Calculated properties

ScZr5Ru4 (space group P4/mmm, tetragonal)
functional: SG4
remark: doubtful: it includes the strain energy of another functional's geometry
E_form: -0.46 eV/atom

Be2SnSiSb2As2 (space group P1)
functional: hybrid DFT (HSE06)
E_form: -0.12 eV/atom

UWB4 (space group Cmmm, orthorhombic)
functional: MS0
near-Fermi-level density of states (DOS, window half-width ≈ 0.4 eV): 0.749 states/eV per atom
spin polarization near E_F: 16.60 %

L21 HoAu2In
functional: rMS-RPBEl
net magnetic moment μ: 0.89 Bohr magnetons per atom

Ti3V3Pb2O (space group P1)
functional: DFT (LDA)
remark: doubtful: it includes the strain energy of another functional's geometry
enthalpy of mixing ΔH_mix from the P-3m1 end members Ti6Pb2O and V6Pb2O: -18.34 meV per atom

(0 0 1) SrGeSe3 surface (space group C2/m, monoclinic), 14.1 Å film
functional: MS-B86bl
ionization potential (IP): 4.98 eV

SrAgZnSi2 (space group I-4m2, tetragonal), indium-on-zinc substitution, 1 in 5
functional: DFT (PBEsol)
near-Fermi-level density of states (DOS, window half-width ≈ 0.4 eV): 0.217 states/eV per atom

Ba3PbV2O8 (space group Amm2)
functional: DFT (r2SCAN)
E_form: -2.67 eV/atom

Cr3Co (space group Cmcm)
functional: PET-OMat-S (machine-learned potential)
mean atomic volume: 11.4 A^3/atom

HfZr3N2 (space group Cmmm, orthorhombic), neutral vacancy on the nitrogen sublattice (site 3 of 3), 24-atom cell, from the pure elements
functional: hybrid DFT (HSE06)
remark: doubtful: it includes the strain energy of another functional's geometry
E_f: 4.09 eV

tetragonal CaSi2, strontium-on-calcium substitution, 1 in 18
functional: r2SCAN+D3(BJ)-ATM
substitution energy E_sub: 0.06 eV

NaReF6 (space group Fm-3m)
functional: DFT (PBEsol)
lowest optical-branch frequency at the BZ center (negative for an imaginary mode): 15.71 cm⁻¹

SrRuSi3 (space group I4mm), (100) surface, 4.2 Å film
functional: HSEsol
calculated bandgap: 0.00 eV

(1 0 0) Sr2Ti2As2OF2 surface (space group I4/mmm, tetragonal), 6.0 Å film
functional: hybrid DFT (HSE06)
remark: doubtful: this k-mesh is coarse for a metal
E_vac − E_F: 3.11 eV

Ti6AuGa5 (space group Immm, orthorhombic), tantalum-on-titanium substitution (next to 2 Au, 6 Ga and 4 Ti), 1 in 18
functional: DFT (r2SCAN)
substitution energy E_sub: 0.57 eV

BeCd2Zn5Te8 (space group R3m), neutral Zn vacancy (site 3 of 5), 48-atom cell, from the pure elements
functional: PET-OMat-S+D3(BJ) (machine-learned potential)
E_f: 1.81 eV

Mg8Au3Sn2 (space group Cmmm, orthorhombic)
functional: MACE-MPA-0 (machine-learned potential)
bulk modulus: 46 GPa

NaGa5S9 (space group P1, triclinic), far pair
functional: DFT (r2SCAN)
remark: doubtful
defect–defect interaction energy (negative if attractive): 1.184 eV

(11-20) CoWP2 surface (space group P6_3/mmc, hexagonal), 4.9 Å film
functional: DFT (LDA)
remark: doubtful
near-Fermi-level density of states (DOS, window half-width ≈ 0.2 eV): 0.668 states/eV per atom

HfSnSSe3 (space group Pm, monoclinic), isolated sheet, 1 layer
functional: rVV10
remark: doubtful
E_vac − E_F: 6.04 eV

(10-10) NbMo6 surface (space group R-3, rhombohedral), 10.2 Å film
functional: hybrid DFT (HSE06)
near-Fermi-level density of states (DOS, window half-width ≈ 0.2 eV): 0.579 states/eV per atom

(1 1 0) Zr2Ni2In surface (space group Cmmm, orthorhombic), 11.3 Å film
functional: r2SCAN+rVV10
surface energy σ: 2.27 J/m2

(1 1 0) Ca3Mg4La surface (space group P4/mmm, tetragonal), 13.8 Å film
functional: DFT (PBEsol)
remark: doubtful
near-Fermi-level density of states (DOS, window half-width ≈ 0.2 eV): 1.111 states/eV per atom

Ta4Pt4AlIn3 (space group P-43m)
functional: r2SCAN+SOC
calculated bandgap: 1.07 eV